Simulation summary

Q: What does HSE06 ΔSCF on r²SCAN+rVV10 geometries give for a C atom (in C6H18AlN3; bonded to 3 H and N; C-N 1.49 Å; one of 2 alike) of reacted Al(NMe2)3 (inserted into a surface Ge-Si bond) on Si0.5Ge0.5(100)-(2×1), with one H on each dimer atom (coverage 0.82 per nm²) (remark: not checked against measurements; one random arrangement of the alloy; other products may be lower)?
A: The C 1s XPS chemical shift from C bound to 3 H and one N in gas-phase Al[N(CH3)2]3 is -0.44 eV.

Task: estimate the r²SCAN with half a core hole result for an O atom (neighbours Ga at 1.80 Å (which has 4 O), Ga at 1.87 Å (5 O), In at 2.19 Å (6 O); 2.49 Å from the defect) at an O vacancy (charge +2; the missing O was bonded to 2 In and 2 Ga; nearest metals In at 2.1 Å, Ga at 2.4 Å, Ga at 2.5 Å, In at 2.5 Å and Ga at 3.6 Å) in amorphous In-Ga oxide (In:Ga = 1:2) (1 eV broadening, energy scale calibrated to ZnO's measured peak) (remark: such values missed their lab check; a learned potential made the glass).
Answer: O K-edge onset energy (σ = 0.25 Mb) 532.33 eV, center of gravity of the O K-edge absorption from 528 to 548 eV 539.09 eV, position of the 1st of 3 absorption peaks at the O K edge 535.0 eV, O K-edge XAS peak position (peak 2 of 3) 539.4 eV and O K-edge XAS peak energy E$_{peak}$ (3rd of 3) 546.9 eV

Q: What does ωB97M-V//r²SCAN+rVV10 give for Si(OEt)4 adsorbed on GaN(0001), with NH2 on three in four of the top Ga atoms and NH3 on the rest (molecularly adsorbed at 0.95 per nm²) (remark: not checked against measurements; the slab has an unscreened polarization field)?
A: The adsorption energy, defined as E(adsorbate/surface) − E(surface) − E(free adsorbate) is -0.96 eV.

Q: What does r²SCAN+rVV10 give for a slab of Pca2_1 Hf$_{0.5}$Zr$_{0.5}$O$_{2}$(111) in contact on both sides with the (111) surface of short-circuited platinum electrodes (6 cation planes thick, ordered alloy, fcc Pt strained to fit the film, abrupt single-domain model, polarization counted from cubic fluorite, with Ta in place of all the outermost cations and 1/2 O added for each outermost cation at its top interface, polarized toward the top interface, at the interface that the polarization points toward) (remark: not checked against measurements; an electrode reconstructed; the film reconstructed here)?
A: The distance between the film's outermost cation plane and the first electrode plane is 3.27 Å, the vertical buckling in the electrode's terminating layer at the interface is 0.19 Å, the areal charge density σ of the nearer electrode half from Bader analysis is -0.31 e/nm², the mean QTAIM charge of the outermost O atoms in the film is -1.14 e and the greatest out-of-plane protrusion of the film's O atoms past its interfacial cation layer is 1.04 Å.

Task: estimate the r²SCAN+rVV10 result for the reaction Si-N + H2 → Si-H + H-N of one molecule with one Si-N bond in amorphous Hf$_{2}$Si$_{2}$O$_{5}$N$_{2}$ network (one site selected as typical, initial bond length 1.69 Å, attacked Si linked to 2 O and 2 N, leaving-group N to 3 Si at 120° and 151° to the bond being broken) (remark: a learned potential made the glass; other bonds change too; the attacked bond doesn't fully break).
Answer: zero-point vibrational energy (ZPVE) correction to the saddle-point energy relative to the free molecule and the gas-free glass 0.14 eV and ΔE$_{ZPE}$ for the reaction (starting from the free gas and the empty glass) 0.31 eV

Q: What does r²SCAN+rVV10 give for a vacuum-separated Hf$_{0.5}$Zr$_{0.5}$O$_{2}$ (210) slab containing 8 cation planes and constructed from the antipolar orthorhombic structure (space group Pbca) (indices in the a, b, c = 10.0, 5.2, 5.1 Å setting, Hf/Zr alternating plane by plane, after adsorption of 6 H$_{2}$O per side per 73 Å² cell) (remark: not checked against measurements; sensitive to the arrangement of H)?
A: The interlayer separation Δz between cation planes 1 and 2 (plane 1 on the higher-vacuum-level side) is 1.602 Å, the interlayer separation Δz between cation planes 2 and 3 (plane 1 on the higher-vacuum-level side) is 2.030 Å, the interlayer separation Δz between cation planes 3 and 4 (plane 1 on the higher-vacuum-level side) is 1.583 Å, the interlayer separation Δz between cation planes 4 and 5 (plane 1 on the higher-vacuum-level side) is 2.048 Å, the interlayer separation Δz between cation planes 5 and 6 (plane 1 on the higher-vacuum-level side) is 1.582 Å and the interlayer separation Δz between cation planes 6 and 7 (plane 1 on the higher-vacuum-level side) is 2.032 Å.

Task: estimate the r²SCAN+rVV10 on r²SCAN geometries result for Ir_i in amorphous ZnSnO$_{3}$ (charge state +3, E$_{F}$ at midgap, averaged over the lowest-energy site of each cell) (remark: not checked against measurements; a learned potential made the glass).
Answer: dissolution energy relative to bulk Ir 0.46 eV and E$_{sol}$ (ref. free Ir atom) -7.11 eV

Task: estimate the DFT (r2SCAN) result for a V_O–2H complex near the HfO$_{2}$/Ge(001) interface (0.4 Å into amorphous HfO$_{2}$ from interface 1, the upper Ge(001) face against HfO$_{2}$) (remark: one site in one model; the passivant doesn't stay bonded at the defect; this method missed its lab check).
Answer: O-H bond length, charge state +2 1.009 Å, harmonic O-H stretching-mode wavenumber (q = +2) 2822 cm^-1, anharmonic O-H stretch wavenumber, charge state +2 2271 cm^-1, harmonic ν̃(O–D) for defect charge +2 2054 cm^-1 and anharmonic O-D stretching frequency, charge state +2 1779 cm^-1

Task: estimate the HSE06+D3(BJ)//r²SCAN+rVV10 result for 2 Zn atoms clustered on an α-cristobalite SiO$_{2}$(101) surface having 4.9 single surface hydroxyls (one OH per Si) per nm² (no chemical reaction with the support) (remark: the same calculation in r2SCAN+rVV10 missed its lab check; the heaped form may be barely stable, or a saddle).
Answer: flat-lying to heaped or upright conversion energy 0.22 eV

Q: What does r²SCAN+rVV10 give for polar orthorhombic (Pca21) HfO2 with Lu on 6.25% of the cation sites and compensating vacancies on 1.56% of the O sites ((001) film at -2% biaxial strain, one quasi-random Hf30Lu2O63 cell, single domain, axis 1 the long one and 3 along the polarization as counted from fluorite)?
A: The electronic (clamped-ion) part of the piezoelectric coefficient e33 is 0.63 C/m², the e33, ionic part is -1.38 C/m² and the clamped-ion elastic modulus C33 is 466 GPa.

Q: What does DFT (PBEsol) give for Rh substituting for Ta at a ⟨100⟩ edge dislocation in elemental tantalum [Im$\bar{3}$m, No. 229] (b = ⟨100⟩, line direction ⟨011⟩, slip plane (011), defect spacing of 9.3 Å along the line)?
A: The nearest-neighbor distance of Rh in the bulk is 2.81 Å and the q_Löwdin(Rh), bulk is 0.25 e.

Task: estimate the DFT (r2SCAN) result for P trapped at a vacancy of Si in RhSi [Pnma] (P next to 6 Rh and 2 Si) (remark: not checked against measurements; the lowest interstitial has a host atom off its site, which may take a high barrier to reach; in the undisturbed crystal it would dissolve less, bind to vacancies more strongly and perhaps move faster).
Answer: binding energy of interstitial phosphorus to the vacancy excluding ZPE (positive for attraction) 5.38 eV and vacancy trapping energy of interstitial phosphorus with zero-point correction (positive when trapping is favorable) 5.38 eV

Task: estimate the DFT (PBEsol) result for the band of the symmetric Co-O stretch of O bonded to three Co and Mo (mixed with the Mo-O stretch of O bonded to three Co and Mo; one mode per cell) at the reacting site after the step MoOCl4 → MoOCl3* + Cl* on clean Co(0001) (cell area 0.8 nm²) (remark: not checked against measurements; the product may have lower forms).
Answer: infrared intensity I$_{⊥}$ (per cell, field perpendicular to the surface plane) 0.5 km/mol

Q: What does r²SCAN on HSE06 geometries give for the Cu$_\text{Zn}$–S$_\text{O}$ complex in zinc monoxide (charge 0, spin 1/2, about Cs symmetry, nucleus: O with 3 Zn at 1.94 Å and 1 Cu at 2.12 Å, 2.12 Å from the atom with the most spin) (remark: rough, as it's sensitive to the k-mesh; in a test radical the isotropic part was over 25% off the all-electron value)?
A: The ¹⁷O Fermi contact term is 2.54 MHz and the uniaxial hyperfine constant b of the oxygen-17 nucleus (A∥ = a + 2b) is -1.49 MHz.

Task: estimate the hybrid DFT (HSE06) result for the Li$_\text{Zn}$–F$_\text{i}$ complex in indium gallium zinc oxide [P2/m, No. 10] (Ga and Zn ordered in rows, charge -1, spin 1/2, about C1 symmetry, nucleus: Zn with 5 O at 1.97 to 2.12 Å, 2.12 Å from the atom with the most spin) (remark: the isotropic part lacks core polarization).
Answer: isotropic hyperfine coupling constant of ⁶⁷Zn -20.1 MHz and b(⁶⁷Zn) (hyperfine convention A∥ = a + 2b) 1.14 MHz

Q: What does hybrid DFT (HSE06) give for O interstitial near the interfaces of ZrO$_{2}$ on SiO$_{2}$ on Si(001) (6.5 Å into the Si from interface 1, the upper (001) face of Si against SiO2, bonded to 2 Si at charge 0) (remark: one site in one model; shallow levels aren't counted)?
A: The Fermi-level-independent charge state within the band gap of Si is 0.00 e.